ordered Ga₁.₅Al₀.₅O₃ (No. 146), ε_biax = +2% in the (0001) plane by PET-OMat-S (machine-learned potential) → strain energy Es 10.42 meV atom⁻¹, average in-plane stress (tensile positive) 8.398 GPa